Computed values

According to transition-state theory on ωB97M-V//r²SCAN+rVV10, bis(ethylcyclopentadienyl)ruthenium adsorbed on a full inhibitor layer of (dimethylamino)trimethylsilane (bound by SiMe3(NMe2) + H* → SiC3H9* + C2H7N; 2.8 per nm²) on amorphous SiO2 with 4.1 OH per nm² (1.45 nm² cell, gas at 10 Pa) (remark: not checked against measurements; one patch of a glass that a learned potential made; the slab has a lower form; with estimated vibrations) has a log10 of the equilibrium fractional coverage by the intact molecule, ignoring reactions (250 °C) of -7.7.